Calculations on Mn₂CrSe₄ (P1) with r²SCAN yield an average net Bader charge per Mn atom of 1.07 e, an average net Bader charge per Cr atom of 1.11 e and an average net Bader charge per Se atom of -0.81 e.